With r2SCAN+rVV10, we obtain for the ligand transfer F* + TiCl4 → Cl* + TiFCl3, which hands Cl to the added Zr atom (originally bonded to 6 F) on β-ZrF4(100) with one added ZrF4 unit (1.54 nm² cell) a new Cl–Zr bond length in the product of 2.33 Å.